Calculated properties

Calculations on an H atom (neighbours In at 1.75 Å (which has 4 O), In at 2.45 Å (4 O); nearest O at 2.81 and 2.93 Å) at an O vacancy holding two H (charge 0; as two H on metals; the missing O was bonded to 2 In and 1 Zn; nearest metals In at 2.0 Å, In at 2.4 Å, Zn at 3.2 Å, Ga at 3.3 Å and Ga at 3.6 Å) in amorphous InGaZnO4 with HSE06 on r2SCAN geometries (remark: such values missed their lab check, which had only other elements; a learned potential made the glass) yield an electric quadrupole coupling constant C_Q of the ²H nucleus of 0.055 MHz and a quadrupolar asymmetry parameter ηQ of 0.22.